DFT results

With r2SCAN meta-GGA, we obtain for substitutional C at the Si site near the interface between SiO2 and the polar faces of 4H-SiC (1.4 Å into the 4H-SiC from interface 2, the C face, (000-1), of 4H-SiC against SiO2, at a site bonded to 4 C) (remark: one site in one model; includes a wider rearrangement of the stack; the same calculation in HSE06 missed its lab check) a transition level above valence band of 4H-SiC (+2/0) of 0.19 eV.